{"compound": "Sc₃YBN₅", "space_group": "R3m, no. 160", "method": "PET-MAD-S 1.6 (machine-learned potential)", "volume [Å³ per atom]": 11}
{"compound": "Ga4AlPAs4", "space_group": "Cm", "system": "+2.25% biaxial strain in the (001) plane", "method": "GFN1-xTB (tight binding)", "volume [Å³ per atom]": 24}